Calculated properties

Task: estimate the GW (G0W0 from HSE06) result for triclinic SiGe$_3$N$_4$O$_2$ in P1, no. 1 (+1.5% isotropic strain within the (001) plane).
Answer: calculated band-gap energy 5.86 eV

Task: estimate the evGW0@r2SCAN result for trigonal In$_4$Ga$_2$P$_5$As in P3m1, no. 156 (uniaxial [1-100] strain of +3%).
Answer: calculated band-gap energy 0.82 eV

Task: estimate the DFT-HSE06 result for rhombohedral Pd$_3$Tl$_2$SeS in R3m, no. 160.
Answer: calculated band-gap energy 0.00 eV

Task: estimate the GAM result for monoclinic TiW$_2$NiSi$_4$ in Pm, no. 6.
Answer: calculated band-gap energy 0.00 eV

Q: What does DFT-HSE06 give for tetragonal MnFe$_3$Te$_4$ in P-42m, no. 111 (remark: doubtful)?
A: The calculated band-gap energy is 1.30 eV.

Task: estimate the DFT (LDA) result for monoclinic Sn$_6$S$_2$PoTe$_3$ in C2/m, no. 12 (uniaxial [010] strain of +0.75%).
Answer: calculated band-gap energy 0.00 eV

Q: What does DFT-HSE06 give for rhombohedral ZnInPTe in R3m, no. 160 (same cell size and shape as ZnInPSe)?
A: The calculated band-gap energy is 1.75 eV.

Task: estimate the DFT-HSE06 result for monoclinic PdAuAl$_2$ in C2/m, no. 12.
Answer: calculated band-gap energy 0.00 eV

Task: estimate the HSE06+D3(BJ) result for orthorhombic GaAlSe$_3$ in Cmc2$_1$, no. 36 (uniaxial [001] strain of -1%).
Answer: calculated band-gap energy 1.79 eV

Q: What does TASK give for monoclinic ScGaAl$_2$N$_4$ in C2/m, no. 12?
A: The calculated band-gap energy is 2.72 eV.

Task: estimate the DFT-HSE06 result for tetragonal AgAlSe$_2$ in P-4m2, no. 115 (+3% isotropic strain within the (001) plane).
Answer: calculated band-gap energy 1.66 eV
Experiment gives unstrained AgAlSe2 (chalcopyrite, I-42d) a band gap of 2.55 eV.

Task: estimate the LAK result for orthorhombic TiWO$_5$ in Amm2, no. 38 (-3% isotropic strain within the (010) plane).
Answer: calculated band-gap energy 0.00 eV

Task: estimate the DFT-HSE06 result for KNaTl2Cl8 in I-4 (-3% uniaxial strain along [100]).
Answer: calculated band-gap energy 3.44 eV

Task: estimate the DFT-r2SCAN result for tetragonal Sr$_2$AgAuBi$_2$ in P-4m2, no. 115 (uniaxial [100] strain of +2%).
Answer: calculated band-gap energy 0.00 eV

Q: What does optPBE-vdW give for Ba2LaRuO6 in R-3?
A: The calculated band-gap energy is 0.29 eV.

Task: estimate the DFT-HSE06 result for monoclinic RbZn$_2$I$_5$ in C2, no. 5.
Answer: calculated band-gap energy 4.06 eV